r2SCAN+rVV10 gives AgIn3As2Te2 in P-4m2 an Ag 4d orbital occupancy per atom of 9.9, an Ag 4d-band center vs. E_F (occupied states) of -3.99 eV, an In 5s orbital occupancy per atom of 1.1, an In 5s-band center vs. E_F (occupied states) of -6.30 eV, an In 5p orbital occupancy per atom of 1.7 and an As 4s orbital occupancy per atom of 1.5.
DFT (r2SCAN) gives Rb₃Nd₂TbO₆ in C2/m a Rb 4p orbital occupancy per atom of 5.9, a Rb 4p-band center vs. VBM (occupied states) of -9.92 eV, a Nd 5d orbital occupancy per atom of 1.3, a Nd 5d-band center vs. VBM (occupied states) of -1.47 eV, a Tb 5d orbital occupancy per atom of 1.3 and a Tb 5d-band center vs. VBM (occupied states) of -1.44 eV.